First-principles data

compound, space group, theory, remark, formation energy [eV/atom]
Tl3VSe2S2, Fmm2, DFT (PBEsol), -, -0.54
Al3PSb2, Cm, DFT (PBE), -, -0.27
ordered PbS0.8Te0.2, R-3m, PET-OMat-S (machine-learned potential), -, -0.51
tin(IV) nitride (Sn3N4), P31c, DFT (PBE), doubtful: it includes the strain energy of another functional's geometry, 0.36